At the a tunnelling model on r2SCAN (VASP, relaxed) level, the gallium impurity occupying silicon site 1 in plane 2, surrounded by 4 Si, at an amorphous Ti0.50Si0.50 contact on silicon (sample 1) shows a log base 10 of the area-specific contact resistance in Ω cm² of -8.74.
At the a tunnelling model on r2SCAN (VASP, relaxed, spin orbit: False) level, In for Si in plane 3 (site 2, with 4 Si as neighbours) at a contact of amorphous Ti0.50Si0.50 on Si, sample 5 shows a log base 10 of the area-specific contact resistance in Ω cm² of -9.02.
According to a tunnelling model on r2SCAN (our DFT code, on VASP's structure), Sb for Si in plane 2 (site 4, with 1 Ti and 4 Si as neighbours) at a contact of amorphous Ti0.50Si0.50 on Si, sample 15 has a log base 10 of the area-specific contact resistance in Ω cm² of -9.30.
At the a tunnelling model on r2SCAN (VASP, relaxed) level, the arsenic impurity occupying silicon site 4 in plane 4, surrounded by 4 Si, at an amorphous Ti0.50Si0.50 contact on silicon (sample 14) shows a log base 10 of the area-specific contact resistance in Ω cm² of -9.50.
At the a tunnelling model on HSE06 + SOC level, the As-on-Ge defect in atomic layer 1 (site 2, next to 2 Ge and 2 Si atoms) of the Si0.5Ge0.5/amorphous Ti0.50(Si,Ge)0.50 junction, sample 7 shows a log base 10 of the area-specific contact resistance in Ω cm² of -9.29.
According to a tunnelling model on r2SCAN (VASP, relaxed, k points: 3, spin orbit: False), the Sb-doped a-Ti0.50(Si,Ge)0.50/Si0.5Ge0.5 contact (wide sample 3, dopant on Si site 1 in plane 5, coordination: 3 Ge + 1 Si) has a log base 10 of the area-specific contact resistance in Ω cm² of -9.32.
At the a tunnelling model on r2SCAN (VASP, relaxed) level, the phosphorus dopant replacing silicon at site 2 of plane 1, next to 2 Ti, 2 Ge and 1 Si atoms, at the interface between Si0.5Ge0.5 and amorphous Ti0.50(Si,Ge)0.50 (sample 16) shows a log base 10 of the area-specific contact resistance in Ω cm² of -8.90.
According to a tunnelling model on HSE06 + SOC, Se-doped a-Ti0.33(Si,Ge)0.67/Si0.5Ge0.5 contact sample 4 (dopant on Si site 2, plane 3, coordination: 1 Ge + 3 Si) has a log base 10 of the area-specific contact resistance in Ω cm² of -9.18.
According to a tunnelling model on r2SCAN (VASP, relaxed, k points: 3), wide sample 3 of the S-doped a-Ti0.50(Si,Ge)0.50/Si0.5Ge0.5 junction (dopant in place of Ge at film site 8, 4 Ti + 2 Ge coordination) has a log base 10 of the area-specific contact resistance in Ω cm² of -8.98.
At the a tunnelling model on r2SCAN (VASP, relaxed) level, the tin impurity occupying silicon site 1 in plane 4, surrounded by 4 Si, at an amorphous Mo0.33Si0.67 contact on silicon (sample 2) shows a log base 10 of the area-specific contact resistance in Ω cm² of -9.26.
According to a tunnelling model on HSE06 + SOC, substitutional C on Si site 1 (6 Ti and 2 Si neighbors) in the film of the amorphous Ti0.50Si0.50/Si contact (sample 11) has a log base 10 of the area-specific contact resistance in Ω cm² of -9.07.
At the a tunnelling model on HSE06 + SOC level, B for Si in plane 1 (site 1, with 2 Ge and 2 Si as neighbours) at a contact of amorphous Ti0.50(Si,Ge)0.50 on Si0.5Ge0.5, sample 13 shows a log base 10 of the area-specific contact resistance in Ω cm² of -8.90.
According to a tunnelling model on HSE06 + SOC, a substitutional phosphorus impurity at the amorphous-Ni0.50Si0.50-on-Si contact (sample 2, atomic plane 1, Si site 3, first shell of 2 Ni and 2 Si) has a log base 10 of the area-specific contact resistance in Ω cm² of -8.96.
According to a tunnelling model on r2SCAN (VASP, relaxed), a-Ti0.50Si0.50/Si (wide contact sample 6, dopant: Al_Si, plane 2, site 3, NN: 4 Si) has a log base 10 of the area-specific contact resistance in Ω cm² of -9.10.
According to a tunnelling model on HSE06 + SOC, Sb for Si in plane 2 (site 1, with 4 Si as neighbours) at a contact of amorphous Mo0.33Si0.67 on Si, sample 4 has a log base 10 of the area-specific contact resistance in Ω cm² of -9.05.
According to a tunnelling model on HSE06 (VASP, unrelaxed), the antimony impurity occupying silicon site 1 in plane 5, surrounded by 4 Si, at an amorphous Co0.50Si0.50 contact on silicon (sample 2) has a log base 10 of the area-specific contact resistance in Ω cm² of -9.38.
According to a tunnelling model on HSE06 + SOC, substitutional Sn at the Ge site with 4 Ni and 2 Si neighbours (site 1) in the amorphous layer of the a-Ni0.50(Si,Ge)0.50/Si0.5Ge0.5 contact (sample 2) has a log base 10 of the area-specific contact resistance in Ω cm² of -8.61.
At the a tunnelling model on r2SCAN (VASP, unrelaxed) level, As for Si in plane 4 (site 2, with 4 Si as neighbours) at a contact of amorphous Co0.50Si0.50 on Si, sample 2 shows a log base 10 of the area-specific contact resistance in Ω cm² of -9.47.
At the a tunnelling model on r2SCAN (VASP, relaxed, force limit: 0.01) level, substitutional Ga on Si site 10 (7 Ni and 2 Si neighbors) in the film of the amorphous Ni0.50Si0.50/Si contact (sample 3) shows a log base 10 of the area-specific contact resistance in Ω cm² of -9.23.
According to a tunnelling model on r2SCAN (VASP, relaxed), a substitutional sulfur impurity at the amorphous-Ti0.33Si0.67-on-Si contact (sample 1, atomic plane 1, Si site 1, first shell of 2 Ti and 3 Si) has a log base 10 of the area-specific contact resistance in Ω cm² of -9.28.
According to a tunnelling model on HSE06 + SOC, the boron impurity occupying silicon site 1 in plane 2, surrounded by 4 Si, at an amorphous Ti0.50Si0.50 contact on silicon (sample 23) has a log base 10 of the area-specific contact resistance in Ω cm² of -8.90.
At the a tunnelling model on r2SCAN (VASP, relaxed) level, P for Si in plane 3 (site 1, with 4 Si as neighbours) at a contact of amorphous Co0.50Si0.50 on Si, sample 3 shows a log base 10 of the area-specific contact resistance in Ω cm² of -9.46.
At the a tunnelling model on r2SCAN (VASP, unrelaxed) level, Ga for Si in plane 3 (site 1, with 1 Ge and 3 Si as neighbours) at a contact of amorphous Ti0.33(Si,Ge)0.67 on Si0.5Ge0.5, sample 3 shows a log base 10 of the area-specific contact resistance in Ω cm² of -9.35.
According to a tunnelling model on HSE06 + SOC, the Sn-doped a-Ti0.50(Si,Ge)0.50/Si0.5Ge0.5 contact (wide sample 1, dopant on Si site 1 in plane 2, coordination: 3 Ge + 1 Si) has a log base 10 of the area-specific contact resistance in Ω cm² of -8.59.